{"formula": "orthorhombic RuB₂", "xc": "DFT (PBEsol)", "density of states N(E) averaged over approximately EF ± 0.2 eV [states/eV per atom]": 0.211}
{"formula": "Mg2In", "sg": "P-62m", "case": "Au substituting for Mg (12-fold site), 8.33% Au", "xc": "DFT (PBEsol)", "density of states N(E) averaged over approximately EF ± 0.4 eV [states/eV per atom]": 0.387}
{"formula": "orthorhombic Pt₃Au₂Ag(0 1 0) surface", "sg": "No. 38", "case": "5.5 Å film", "xc": "DFT (PBEsol)", "work function Φ [eV]": 5.3}
{"formula": "PbSO3", "sg": "P21/m", "case": "(010) surface, 10.6 Å film", "xc": "DFT (PBEsol)", "valence band maximum below the vacuum level [eV]": 6.1}